DFT results

AM05 gives AlW [P4/nmm, #129] a V/N of 15 Å3/atom.

SOGGA predicts that PbHgSTe [Pmm2] has a hole effective mass mh* harmonically averaged over directions of 0.744 m_e.

r2SCAN+D3(BJ) gives 2H-tungsten diselenide [P63/mmc, #194] (at 1.5 GPa) a unit-cell parameter a of 3.284 angstrom, a unit-cell edge length c of 12.81 angstrom, a mass per unit volume of 9.491 g/cm3, a mean nearest-neighbor separation of 2.525 angstrom, a shortest Se–neighbor distance in the first coordination shell of 2.525 angstrom and a longest Se–X distance (X = first-shell neighbor) of 2.525 angstrom. As measured, WSe2 (2H, P63/mmc) at ambient pressure has a = 3.286 Å. As measured, WSe2 (hexagonal, P63/mmc) at ambient pressure has a density of 9 g/cm³.

GGA-PBEsol gives Na4BaP2 [R-3m] a lowest q = 0 optical phonon frequency ν_opt (minus sign if imaginary) of 67.03 cm^-1.

LAK predicts that damiaoite (In2Pt) (-2.4% biaxial strain in the (111) plane) has a mean density of states in a window of roughly ±0.2 eV centred on EF of 0.377 states/eV per atom, a ⟨vF⟩ of 11.35 10⁵ m/s, an E_strained − E_unstrained of 10.04 meV/atom and a half-trace of the in-plane stress tensor (compression negative) of -2.840 GPa.

HSE03 gives HfSSe5TiZr [P1, #1] (remark: doubtful: it includes the strain energy of another functional's geometry) a mixing enthalpy with respect to Cm Hf2ZrSSe5 and Cm ZrTi2SSe5 of 6.915 meV/atom.

r²SCAN gives CoCu2Ni [I-4m2, #119] a mean density of states in a window of roughly ±0.2 eV centred on EF of 0.941 states/eV per atom, a ⟨vF⟩ of 2.770 10⁵ m/s, a spin polarization P close to the Fermi level of -67.63 % and a maximum local spin moment of 1.945 Bohr magnetons.

r2SCAN+D3(BJ)-ATM predicts that AgBrCl3In [P1, #1] has an ε∞ (isotropic average) of 2.989 and a n_avg (long-wavelength limit, mean over directions) of 1.729.

GGA-PBEsol gives Eu2Au4ZnGaIn2 [C222] a mass per unit volume of 11.09 g/cm3, a mean nearest-neighbor separation of 2.818 angstrom, a unit-cell parameter a of 5.933 angstrom, a cell length b of 12.33 angstrom, a unit-cell edge length c of 5.964 angstrom and a mean distance between the europium site and the 16 closest atoms of 3.498 angstrom.

DFT-LDA gives Si5C [P3m1] a V/N of 16 Å3/atom.

mTASK gives RbTlSn2Cl6 [R3] a CBM effective mass of 0.77 m_e.

rigid-ion Morse (force field) gives BaLi2O4Sn [I-42m, #121] a V/N of 14 Å3/atom.

DD-r2SCANH gives CuAl2AsSe2 [I-4m2] a calculated E_gap of 2.0 eV.

AM05 gives BaTiF6 [Fm-3m] an ε∞ (isotropic average) of 2.046, a n_avg (long-wavelength limit, mean over directions) of 1.430 and a birefringence n∥ − n⊥ relative to the optic axis of 0.000.

HSE gives Hf2N2S [Immm, #71] (-3.6% uniaxial strain along [010], other dimensions held) a calculated E_gap of 3.0 eV.

r²SCAN gives AlBN2 [P3m1, #156] (at 4 GPa) a volume change of -1.490 %.

GGA-PBEsol predicts that CaLaGaSi [Amm2] has a lowest q = 0 optical phonon frequency ν_opt (minus sign if imaginary) of 111.6 cm^-1, a total EPC strength λ of 0.246 and an electronic mean free path ℓ at 300 K of 6.688 nm.

DFT-LDA predicts that titanium trialuminide [P-1, #2] has a V/N of 15 Å3/atom.

MACE-MPA-0 (machine-learned potential) gives TaNbInC [P-3m1] an elastic tensor component C44 of 73.40 GPa, a Hill-averaged Poisson ratio of 0.288, a polycrystalline longitudinal sound velocity of 5.196 km s⁻¹, a S-wave velocity of the polycrystalline material of 2.837 km s⁻¹ and a ΘD (elastic) of 372.8 K.

r²SCAN predicts that InAlAsP [Pmmn] (remark: doubtful: the cells may differ in a second way, such as a distortion that only some of them made, so their differences needn't come from the stated change) has a mean density of states in a window of roughly ±0.2 eV centred on EF of 0.438 states/eV per atom.

GGA-PBEsol gives Ag2MgSiTe4 [I-4, #82] a ΘD (elastic) of 175.0 K.

PET-MAD-S 1.6 (machine-learned potential) gives RbSbSn [R3m, #160] an elastic tensor component C44 of 16.88 GPa, a Hill-averaged Poisson ratio of 0.220, a polycrystalline longitudinal sound velocity of 3.128 km s⁻¹, a S-wave velocity of the polycrystalline material of 1.874 km s⁻¹ and a ΘD (elastic) of 182.0 K.

HSE gives BiOSe [I4/mmm, #139] (at 2 GPa) a volume change of -2.387 %.

r²SCAN gives BrClCuLi4N [Imm2, #44] a heat of formation of -1.1 eV/atom.

GGA-PBEsol gives CuInZn [F-43m, #216] an elastic tensor component C44 of 26.52 GPa, a polarization-averaged intraband plasma energy of 9.074 eV, a product of resistivity and electron mean free path, averaged over directions of 7.862 10⁻¹⁶ Ω m², a Hill-averaged Poisson ratio of 0.361, a polycrystalline longitudinal sound velocity of 3.905 km s⁻¹ and a S-wave velocity of the polycrystalline material of 1.820 km s⁻¹.

HSE predicts that Pd2CuSn2 [C2/m] has a V/N of 18 Å3/atom.

evGW@r2SCAN predicts that B1 cadmium sulfide (-1% biaxial strain in the (001) plane) has a calculated E_gap of 1.3 eV. Experimentally, unstrained CdS (hexagonal, P63mc) has a band gap of 2.42 eV.

HSE predicts that Ba4Ge3O10 [I4/mmm, #139] (-0.75% uniaxial strain along [110]) has a calculated E_gap of 2.1 eV.

DFT-LDA predicts that CsK3Rb2S2Se3Te [P1, #1] has a hole effective mass mh* harmonically averaged over directions of 2.283 m_e.

HSE predicts that InAlGaAs2P [Cm] has a mean interatomic distance between aluminum and its 4 nearest neighbouring atoms of 2.458 angstrom and a mean interatomic distance between gallium and its 4 nearest neighbouring atoms of 2.465 angstrom.

MACE-MPA-0+D3(BJ) (machine-learned potential) predicts that Al2SeSH2 [P1] has a G_VRH of 9.13 GPa, a Young's modulus E in the Hill approximation of 23.58 GPa, a max. Γ phonon freq. (computed cell) of 4173 cm^-1 and a Hill-averaged Poisson ratio of 0.291.

PBEsol+D3 predicts that CaSeSrTe [R3m, #160] has a calculated E_gap of 1.4 eV.